First-principles data

| Compound | Space group | Theory | Remark | top zone-centre optical mode [cm⁻¹] |
|---|---|---|---|---|
| In5GaP4Sb2 | C222 | SG4 | without LO-TO splitting | 323 |